Calculations on RuTe2 (space group Pa-3) with HSE06+SOC yield an intrinsic σ/τ at 600 K of 0.0099 ×10¹⁸ per Ω m s and an intrinsic σ/τ at 900 K of 0.18 ×10¹⁸ per Ω m s.

With r2SCAN+SOC, we obtain for AuAlS2 (space group P63/mmc) a relaxation-time-normalized electrical conductivity of the undoped crystal parallel to the a axis at 900 K of 0.00013 ×10¹⁸ per Ω m s and a conductivity-to-relaxation-time ratio (undoped, c direction, 900 K) of 0.00017 ×10¹⁸ per Ω m s.

With HSE06+SOC, we obtain for CuNb13O33 (space group C2/m) an intrinsic σ/τ at 900 K of 3.1e-05 ×10¹⁸ per Ω m s.

With HSE06+SOC, we obtain for NbO2I (space group Pnma) a relaxation-time-normalized electrical conductivity of the undoped crystal parallel to the a axis at 900 K of 3.2e-05 ×10¹⁸ per Ω m s.

Calculations on AgNbO6Te (space group P-31c) with HSE06+SOC yield an intrinsic σ/τ at 900 K of 5.8e-05 ×10¹⁸ per Ω m s.

With r2SCAN+SOC, we obtain for ordered GeTe0.8Se0.2 (space group C2/m) (remark: The undoped crystal's own electrons and holes change the coefficient by 10 μV/K or more up to 10¹⁸ per cm³ at 300 K, up to 10¹⁹ at 600 K and up to 10²⁰ at 900 K, and the second set's often at heavier doping and lower temperature too. Those values hang on the gap, and on giving electrons and holes the same relaxation time. r2SCAN usually makes a gap too narrow. HSE06 gives these bands a gap of 0.27 eV) a second-largest eigenvalue of the σ/τ tensor at zero doping and 900 K of 13 ×10¹⁸ per Ω m s.

Calculations on tetragonal Br3CsPb with HSE06+SOC yield an intrinsic σ/τ at 600 K of 3.9e-06 ×10¹⁸ per Ω m s.

Calculations on PtO (space group P42/mmc) with HSE06+SOC yield an intrinsic σ/τ at 600 K of 0.00075 ×10¹⁸ per Ω m s and an intrinsic σ/τ at 900 K of 0.032 ×10¹⁸ per Ω m s.

With HSE06+SOC, we obtain for Cu2GeHgS2Te2 (space group Fmm2) a relaxation-time-normalized electrical conductivity of the undoped crystal parallel to the a axis at 300 K of 0.00052 ×10¹⁸ per Ω m s, a relaxation-time-normalized electrical conductivity of the undoped crystal parallel to the a axis at 600 K of 0.082 ×10¹⁸ per Ω m s, a relaxation-time-normalized electrical conductivity of the undoped crystal parallel to the a axis at 900 K of 0.66 ×10¹⁸ per Ω m s, a conductivity-to-relaxation-time ratio (undoped, b direction, 300 K) of 0.00040 ×10¹⁸ per Ω m s, a conductivity-to-relaxation-time ratio (undoped, b direction, 600 K) of 0.060 ×10¹⁸ per Ω m s and a conductivity-to-relaxation-time ratio (undoped, b direction, 900 K) of 0.45 ×10¹⁸ per Ω m s.

Calculations on Ca2CdP2 (space group Cmc21) with HSE06+SOC yield a relaxation-time-normalized electrical conductivity of the undoped crystal parallel to the a axis at 900 K of 4.9e-05 ×10¹⁸ per Ω m s, a conductivity-to-relaxation-time ratio (undoped, b direction, 900 K) of 1.5e-05 ×10¹⁸ per Ω m s and a conductivity-to-relaxation-time ratio (undoped, c direction, 900 K) of 1.4e-05 ×10¹⁸ per Ω m s.

With r2SCAN+SOC, we obtain for C8H7CuO2S (space group Pc) an intrinsic σ/τ at 600 K of 1.6e-05 ×10¹⁸ per Ω m s and an intrinsic σ/τ at 900 K of 0.0018 ×10¹⁸ per Ω m s.

Calculations on LaP3Si (space group P21/c) with HSE06+SOC yield an undoped electrical conductivity over relaxation time along the best-conducting direction at 600 K of 5.6e-05 ×10¹⁸ per Ω m s, a second-largest eigenvalue of the σ/τ tensor at zero doping and 600 K of 5.5e-05 ×10¹⁸ per Ω m s and a smallest eigenvalue of the σ/τ tensor at zero doping and 600 K of 1.7e-05 ×10¹⁸ per Ω m s.